{"compound": "rutile MgF2", "space_group": "P42/mnm", "system": "vanadium (V, which isn't a vacancy) on Mg's site", "method": "r2SCAN meta-GGA", "vanadium Bader net charge at a total defect charge of +2 [e]": 2.45, "vanadium Bader net charge at a total defect charge of +1 [e]": 2.13, "vanadium Bader net charge at a total defect charge of 0 [e]": 1.61}